When an O atom (bonded to 1 Ga and 2 Zn; 3.87 Å from the defect) at interstitial H (charge +1; as a hydroxyl; nearest metals Zn at 2.4 Å, Zn at 2.5 Å, Zn at 2.5 Å, In at 2.7 Å and Ga at 2.9 Å) in amorphous InGaZnO₄ (a-InGaZnO₄) is calculated with DFT-r2SCAN (remark: such values missed their lab check; a learned potential made the glass), the nuclear quadrupole coupling constant C_Q of ¹⁷O is 5.30 MHz and the electric field gradient asymmetry parameter is 0.12.